Computed values

Calculations on Fe2Ge3 (P-4c2) with DFT-LDA yield a volume of 12.9 A^3/atom.

Calculations on BaIn2O4 (P2_1/c) with HSE06 hybrid DFT yield an E_f of -1.93 eV atom⁻¹.